First-principles data

At the r2SCAN+rVV10//rev-vdW-DF2 level, the reaction Ir(MeCp)(cod)* → Ir(cyclo[CH2CH2CHCHCH2CHCHCH])(MeCp)* + H* on Ir(100) (cod: 1,5-cyclooctadiene) (remark: this method puts whole depositions too far uphill; an adsorbate's ring lies on the surface, and has nearly left its metal; close to its periodic image, so may depend on the cell's size) shows a ΔEr (each adsorbed species calculated separately) of -3.93 eV.
At the r2SCAN+rVV10//rev-vdW-DF2 level, the reaction Si2H6* → SiH3SiH2* + H* on Si-terminated NbSi2(10-12) precovered with 7.8 CH3 per nm² (1.53 nm² cell) (remark: not checked against measurements; the surface itself rearranges; an adsorbed state may be short-lived; it may split as it lands; the layer rearranges into a higher form than its reference, and a lower one may exist; may include a further rebuilding of the surface) shows a ΔEr (each adsorbed species calculated separately) of -0.83 eV.
At the RPBE//rev-vdW-DF2 level, the reaction Si2H6* → SiH3SiH2* + H* on Ru/Si-terminated CsCl-type RuSi(110) precovered with 7.2 Cl per nm² (0.97 nm² cell) (remark: not checked against measurements; the surface itself rearranges; the layer rearranges into a higher form than its reference, and a lower one may exist; an adsorbate has partly split) shows a ΔEr (each adsorbed species calculated separately) of 0.69 eV.
At the RPBE//rev-vdW-DF2 level, Cl abstraction from adsorbed SiClN(C(CH3)(NCH3))(CH3), giving SiN(C(CH3)(NCH3))(CH3)* and Cl*, on Ni/Si-terminated NiSi(010) (axes b < a < c) (remark: not checked against measurements) shows a ΔEr (each adsorbed species calculated separately) of -0.51 eV.
At the RPBE//rev-vdW-DF2 level, the reaction Rh(EtCp)(chd)* + H* → Rh(chd)* + EtCpH* on Rh(211) (EtCpH: 1-ethylcyclopentadiene, chd: 1,3-cyclohexadiene) (remark: this method puts whole depositions too far uphill; an adsorbate's ring lies on the surface, and has nearly left its metal) shows a ΔEr (each adsorbed species calculated separately) of -1.70 eV.
According to RPBE//rev-vdW-DF2, the formation of Hf(N(CH3)2)2* and (Cp)* from Hf(N(CH3)2)2(Cp)* on HfN(100) terminated by both Hf and N atoms (remark: this method puts whole depositions too far uphill) has a ΔEr (each adsorbed species calculated separately) of 0.19 eV.
According to ωB97M-V//r2SCAN+rVV10, the etch step (*Ge)2GeF2 + Cl2(g) → (*Ge)GeClF2 + *GeCl (Cl2 breaking the Ge-Ge back bond; once the site has reacted with 1 F2) on Ge(111) with one F on each top Ge atom (1.25 nm² cell) (remark: not checked against measurements; an adsorbed atom starts beneath the surface; other bonds change too) has a ΔE from the separated reactants to the product of -1.54 eV.
According to r2SCAN+rVV10//rev-vdW-DF2, the reaction AlH(CH3)2* → Al(CH3)2* + H* on Al-terminated RuAl(100) precovered with 1.9 dmbd per nm² (1.61 nm² cell, dmbd: 2,3-dimethylbutadiene) (remark: this method puts whole depositions too far uphill; the program warned about an electronic state) has a ΔEr (each adsorbed species calculated separately) of 0.16 eV.
At the RPBE//r2SCAN+rVV10 level, the etch step (*C)3CH + I(g) → (*C)3C• + HI(g) (I• taking H) on H-terminated diamond(111) with one H per top C atom (0.88 nm² cell) (remark: not checked against measurements; without the halogen atom's spin-orbit coupling) shows a ΔE (separated reactants → separated products) of 0.90 eV.
According to rev-vdW-DF2, the reaction CH2C(O)CCHCHC* + O* → CHC(O)CCHCHC* + OH* on Pt(111) (remark: not checked against measurements) has a ΔEr (each adsorbed species calculated separately) of -0.03 eV.
According to RPBE//rev-vdW-DF2, Co(acac)3(ad) → Co(CH3C(O)CHC(CH2)O)(acac)2(ad) + H(ad) at the cobalt (0001) surface (acac: acetylacetonate) (remark: this method puts whole depositions too far uphill) has a ΔEr (each adsorbed species calculated separately) of -0.10 eV.
At the r2SCAN on r2SCAN+rVV10 geometries level, the reaction Si-O + H2S → Si-SH + H-O of one molecule with one Si-O bond in low-k organosilicate glass (SiCOH) with a 1:1 CH3:Si ratio (Si22C22O33H66 supercell) (at one 1.61 Å bond picked as typical, with the attacked Si bonded to 3 O and 1 C, and the leaving O to 2 Si at an angle of 149° to the bond) (remark: the same calculation in r2SCAN+rVV10 missed its lab check on reaction energies; the glass is a bond-switching model) shows a reaction energy ΔE referenced to the isolated molecule and the bare glass, negative if favorable of 1.28 eV.
At the optB88-vdW//rev-vdW-DF2 level, SiBrCl2* → SiCl2* + Br* on Si-terminated HfSi(210) (b < c < a) (remark: not checked against measurements) shows a ΔEr (each adsorbed species calculated separately) of -0.31 eV.
At the r2SCAN+rVV10 level, the reaction Si-CH3 + CH3OH → Si-OCH3 + CH4 of one molecule with one Si-CH3 bond in Si40C44H60 model of a-SiC:H at 42 at% H (lowest found in a search over such bonds) (remark: this method missed its lab check on reaction energies; the glass is a bond-switching model) shows a reaction energy ΔE (from the isolated molecule and bare glass, byproduct released as gas, negative if favorable) of -1.48 eV.
According to PBE0-D3(BJ) on r2SCAN+rVV10 geometries, the reaction Si-CH3 + CH3OH → Si-OCH3 + CH4 of one molecule with one Si-CH3 bond in porous carbon-doped oxide (SiCOH) with a methyl-to-silicon ratio of 2:3 (Si27C18O45H54 supercell) (at one 1.85 Å bond picked for a low product, with the attacked Si bonded to 3 O and 1 C, and the leaving C to 3 H and 1 Si at angles of 111°, 111° and 112° to the bond) (remark: the same calculation in r2SCAN+rVV10 missed its lab check on reaction energies; the glass is a bond-switching model) has a reaction energy ΔE (from the isolated molecule and bare glass, byproduct released as gas, negative if favorable) of -1.18 eV.
At the rev-vdW-DF2//r2SCAN+rVV10 level, the etch step *RuO2 + *F → RuO2F(g) (the Ru is an adatom, and takes F from the terrace) on Ru(10-10) whose terrace holds 9.8 F atoms per nm² (0.92 nm² cell) (remark: not checked against measurements; its electronic state is in doubt; r2SCAN+rVV10's magnetism here may be an artefact; the open-shell product is less sure) shows a ΔE_rxn including desorption of the products of 4.03 eV, an energy to desorb the gaseous product of 4.02 eV and a desorption energy of the gaseous product from its lowest adsorbed form found of 4.43 eV.
According to rev-vdW-DF2, the reaction Ni(CH3CH(CH2)CH3)Cl* + H* → NiCl* + CH3CH(CH3)CH3* on Al-terminated NiAl(100) (remark: this method puts whole depositions too far uphill) has a ΔEr (each adsorbed species calculated separately) of 0.34 eV.
According to RPBE//rev-vdW-DF2, the reaction Cu(hfac)(cod)* + O* → Cu(cod)* + CF3C(O)2CHC(CF3)O* on Cu(111) (cod: 1,5-cyclooctadiene, hfac: hexafluoroacetylacetonate) (remark: this method puts whole depositions too far uphill) has a ΔEr (each adsorbed species calculated separately) of 0.34 eV.
According to ωB97M-V//r2SCAN+rVV10, the ligand transfer Cl* + Zn(C2H5)2 → C2H5* + ZnCl(C2H5), which hands C2H5 to a top Cu atom (originally bonded to 3 Cl) on (110) CuCl surface (1.60 nm² cell) (remark: not checked against measurements; the whole slab distorted, so it may not be the real surface) has a reaction energy with the surface in its lowest-energy configuration found, separated reactants to separated products of 0.22 eV.
At the optB88-vdW//rev-vdW-DF2 level, H–I bond scission in adsorbed HI to give adatoms on chlorine-precovered Mo(110) (8.9 Cl atoms/nm²) (1.12 nm² cell) (remark: not checked against measurements; the layer rearranges into a higher form than its reference, and a lower one may exist) shows a ΔEr (each adsorbed species calculated separately) of -0.56 eV.
At the rev-vdW-DF2 level, the reaction SiHI3* → SiHI2* + I* on Si-terminated Mo5Si3(110) (remark: not checked against measurements) shows a ΔEr (each adsorbed species calculated separately) of -2.34 eV.
According to r2SCAN+rVV10, the reaction Al-O + H2 → Al-H + H-O of one molecule with one Al-O bond in glassy Al2SiO5 (lowest found in a search over such bonds) (remark: this method missed its lab check on reaction energies; a learned potential made the glass; the search is unsure in glasses with a metal; the attacked bond doesn't fully break) has a reaction energy ΔE referenced to the isolated molecule and the bare glass, negative if favorable of 0.26 eV.
According to rev-vdW-DF2, the reaction SiH2Cl2* → SiH2Cl* + Cl* on Si-terminated MnP-type RhSi(011) (axes b < a < c) precovered with 4.4 CH2CHCH2 per nm² (1.58 nm² cell) (remark: not checked against measurements; the layer rearranges into a higher form than its reference, and a lower one may exist) has a ΔEr (each adsorbed species calculated separately) of -0.05 eV.
At the r2SCAN+rVV10 level, the reaction Al-N + H2S → Al-SH + H-N of one molecule with one Al-N bond in glassy AlN (lowest found in a search over such bonds) (remark: this method missed its lab check on reaction energies; a learned potential made the glass; the search is unsure in glasses with a metal; the attacked bond doesn't fully break) shows a reaction energy ΔE referenced to the isolated molecule and the bare glass, negative if favorable of 0.27 eV.
At the r2SCAN+rVV10//rev-vdW-DF2 level, the reaction Al(N(CH3)2)* + H* → Al* + HN(CH3)2* on Al/Cu-terminated θ-CuAl2(101) (remark: this method puts whole depositions too far uphill) shows a ΔEr (each adsorbed species calculated separately) of 0.23 eV.
According to r2SCAN+rVV10//rev-vdW-DF2, the reaction HCl* → Cl* + H* on Si-terminated PtSi(011) (axes b < a < c) precovered with 10.1 Si per nm² (1.58 nm² cell) (remark: not checked against measurements) has a ΔEr (each adsorbed species calculated separately) of -1.65 eV.
According to rev-vdW-DF2, the reaction Al(N(CH3)2)(Me-amd)* → Al(Me-amd)* + N(CH3)2* on Al-terminated Ni2Al3(10-11) (Me-amd: N,N'-dimethylacetamidinate) (remark: this method puts whole depositions too far uphill) has a ΔEr (each adsorbed species calculated separately) of -0.28 eV.
At the r2SCAN+rVV10 level, the reaction O-Zr(C5H5)(NMe2)2* → O-ZrH(C5H5)(NMe2)* + MeN=CH2 (β-hydride elimination; following O-H* + ZrCp(NMe2)3 → O-Zr(C5H5)(NMe2)2* + HNMe2; the grafted Zr is bonded to two O of the surface) on hydroxylated m-ZrO2(-111), OH_br density = 4.5 nm⁻² (br = bridging) (1.33 nm² cell) (remark: not checked against measurements) shows an overall reaction energy, products separated of 1.84 eV, a ΔE_rxn (adsorbed products, before desorption) of 0.97 eV and a desorption energy of the volatile product of 0.86 eV.
At the rev-vdW-DF2 on r2SCAN+rVV10 geometries level, the reaction Si-O + CH3OH → Si-OCH3 + H-O of one molecule with one Si-O bond in borophosphosilicate glass with three B and two P to 14 Si (modelled as Si28B6P4O75) (lowest found in a search over such bonds) (remark: the same calculation in r2SCAN+rVV10 missed its lab check on reaction energies; the glass is a bond-switching model) shows a reaction energy ΔE referenced to the isolated molecule and the bare glass, negative if favorable of -0.58 eV.
At the ωB97M-V//r2SCAN+rVV10 level, the reaction O-H* + O-AlEt2* → (O)2AlEt* + C2H6 (later ligand exchange; following O-H* + AlEt3 → O-AlEt2* + C2H6; the grafted Al is bonded to one O and one OH of the surface) on hydroxylated hexagonal La2O3(0001) surface with 10.0 OH/nm² (1.20 nm² cell) (remark: not checked against measurements; may be largely strain; other bonds change too) shows an overall reaction energy, products separated of -0.36 eV, a ΔE_rxn (adsorbed products, before desorption) of -0.66 eV and a desorption energy of the volatile product of 0.29 eV.
At the rev-vdW-DF2//r2SCAN+rVV10 level, the etch step (*N)Si(OH)3 + H2O(g) + H2O(g) → *NH + H2O(g) + Si(OH)4(g) (H2O breaking the last Si-N back bond, with a second H2O as the proton's relay; once the site has reacted with 2 H2O) on non-crystalline Si3N4 with surface concentrations [NH2] = 4.3 nm⁻² and [NH] = 4.3 nm⁻² (at the Si that starts bonded to O at 1.63, O at 1.64, O at 1.64 and N at 1.71 Å, whose 1.71 Å bond breaks, 1.16 nm² cell) (remark: not checked against measurements; its edge-sharing tetrahedra may be unusually reactive; one patch of a glass that a learned potential made; one site of one small amorphous model; the surface is metastable, as it has a lower form) shows a ΔE_rxn with reactants and products at infinite separation of 0.55 eV, a ΔE (separated reactants → adsorbed products) of -1.12 eV and an energy cost of releasing both volatile products from the surface into the gas phase of 1.67 eV.
According to rev-vdW-DF2//r2SCAN+rVV10, the etch step (*Ge)GeCl3 + *Ge-Cl → *Ge + *Ge + GeCl4(g) (GeCl4 leaving, with a neighbour's Cl; once the site has reacted with 2 Cl2) on Si0.5Ge0.5(100)-(2×1) surface, each dimer atom capped by one Cl (at a site where one Ge atom starts bonded to Cl at 2.17, Cl at 2.17, Cl at 2.18, Ge at 2.57 Å, 1.22 nm² cell) (remark: r2SCAN+rVV10 missed its lab check on desorption; includes the strain of a crowded layer; one random arrangement of the alloy) has a ΔE_rxn including desorption of the products of -0.39 eV and an energy to desorb the gaseous product of 0.25 eV.